CHCHO/Mo(110) adsorption system by rev-vdW-DF2 → shortest bond from adsorbate C to surface Mo 2.15 Å, shortest bond from adsorbate O to surface Mo 2.12 Å, C-H bond length within the adsorbate 1.10 Å, C-C bond length within the adsorbate 1.39 Å, C-O bond length within the adsorbate 1.38 Å